La2VNiO6 (R-3, No. 148) ((0001) in-plane biaxial strain of +1%, no out-of-plane cell relaxation) was studied in HSE (remark: not the ground state), where its calculated bandgap equals 2.78 eV.
LiMgIr4Sn4 (Pmm2) was studied in r²SCAN+rVV10, where its mean density of states in a window of roughly ±0.2 eV centred on E_F equals 0.395 states/eV per atom.
A15 Cr3Ge (-0.5% [111] uniaxial strain) was studied in r²SCAN, where its cell parameter a equals 4.536 angstrom, its mass per unit volume equals 8.137 g/cm³, its mean nearest-neighbor separation equals 2.334 angstrom, its minimum distance from Ge to its nearest neighbors equals 2.532 angstrom, its longest Ge bond length in the first coordination shell equals 2.539 angstrom and its average transverse strain equals 0.137 %. As measured, unstrained Cr3Ge (cubic, Pm-3n) has a density of 7.28 g/cm³. As measured, unstrained Cr3Ge (β-W type, Pm-3n) has a = 4.623 Å.
pyrochlore Lu2Pt2O7 (-3.6% (111) biaxial strain) was studied in GGA-PBEsol, where its hole conductivity effective mass (directional harmonic mean) equals 1.373 mₑ, its median optical transition energy E_med equals 5.635 eV, its strain-induced change in total energy equals 39.09 meV atom⁻¹ and its average in-plane stress (σ_xx + σ_yy)/2 (tensile > 0) equals -15.12 GPa.
Within GAM, Sc2FeZn4Ge2 (I4/mmm) (on the lattice of Sc2FeAl4Ge2) is found to have a mean density of states in a window of roughly ±0.2 eV centred on E_F of 0.596 states/eV per atom, a spin polarisation in the vicinity of the Fermi level of -40.62 % and a largest single-site spin moment (m_max) of 2.604 μ_B.
Within GAM, MnFe4Co4Ni (P4mm, No. 99) (-1.5% [110] uniaxial strain) is found to have a mean density of states in a window of roughly ±0.2 eV centred on E_F of 0.988 states/eV per atom, a spin polarisation in the vicinity of the Fermi level of -61.22 % and a largest single-site spin moment (m_max) of 3.024 μ_B.
Ag2CuNTe4 (I-42m, No. 121) was studied in HSEsol (remark: doubtful: it includes the strain energy of another functional's geometry), where its energy difference ΔE with respect to the I-4 ordered configuration equals 93.35 meV atom⁻¹.
BeAs2 (C2/c, No. 15) (at p = 12 GPa) was studied in HSE, where its longest Be bond length in the first coordination shell equals 2.161 angstrom and its ΔV/V equals -11.26 %.